Calculated properties

- SnPb2Si13 in P-42m, tetragonal, (001) plane strained biaxially by -2.4%: GFN1-xTB (tight binding) cell volume per atom 24.1 Å^3/atom
- Sc3Cu2Li in P4/mmm: DFT-r2SCAN D(E) averaged from about 0.2 eV below to about 0.2 eV above EF 0.778 states/eV per atom
- NiGeF4 in C2/c, monoclinic: DFT-r2SCAN magnetization M 0.33 μB per atom
- C10H6Br2AgAt4N2 in P-1, at 1 GPa: rVV10 (remark: doubtful: the average over energy may be far from the value at the Fermi level itself, and can even change the other way) D(E) averaged from about 0.4 eV below to about 0.4 eV above EF 0.186 states/eV per atom
- La2GaAl2Pb in P-6m2, hexagonal: LAK (remark: doubtful: it includes the strain energy of another functional's geometry) E_f -0.52 eV/atom
- TiAs2O6F2 in P-3m1, trigonal: rev-vdW-DF2 (remark: doubtful) average electron effective mass 0.82 m0
- C6H4BrNO in P21, at 4 GPa: DFT (LDA) calculated lowest direct bandgap 0.772 eV
- Cr2AuSe4 in Fd-3m, cubic, parallel spin configuration: MVS maximum spin magnetic moment on a single atom 3.166 μB
- Nb8Al in I4/mmm, tetragonal: DFT-PBEsol wavenumber of the lowest-lying optical phonon at the Brillouin zone centre (negative if imaginary) 93.20 cm-1
- BaAg2GeSSe3 in Cm, monoclinic, uniaxial strain ε = -1.5% along [100]: DFT-HSE06 calculated band gap Eg 1.10 eV
- PbHgZn2Se4 in P3m1: DFT-HSE06 average electron effective mass 0.61 m0
- K2Hg2STeSe in Cm, monoclinic: PBEsol0 calculated band gap Eg 1.87 eV
- SrCa5Se6 in C2/m: HSE06+BSE refractive index at 589 nm including excitonic effects 2.522
- TaRu7 in Fm-3m, cubic: DFT-PBEsol cell volume per atom 13.8 Å^3/atom
- BiTlF6 in Fm-3m, cubic, uniaxial strain ε = +1.2% along [001]: DFT-HSE06 calculated band gap Eg 3.40 eV
- Mg3Cd3S4Se2 in P3m1, trigonal: DFT-PBEsol bulk modulus 56 GPa
- Cs6RbKAg4P4 in Cm, monoclinic: DFT-r2SCAN (remark: doubtful) average electron effective mass 0.36 m0
- SrSbS4 in P-1, triclinic: DFT-PBEsol orientationally averaged effective hole mass (harmonic average) 0.953 m0
- KInCl3 in R3: WC cell volume per atom 31.1 Å^3/atom
- Sc5InN6 in P4/mmm, tetragonal, (001) plane strained biaxially by -2%: DFT-PBEsol cell volume per atom 11.1 Å^3/atom
- Cs2MoF6 in P-3m1, trigonal: HSE12s calculated band gap Eg 2.77 eV
- PtAg5 in C2/m: SevenNet-0 (machine-learned potential) E_f 0.01 eV/atom
- Fe3Ni in Immm, at 8 GPa: SOGGA magnetization M 1.99 μB per atom
- RuNiCu in Imm2, orthorhombic: PET-OMAD-S (machine-learned potential) cell volume per atom 11.8 Å^3/atom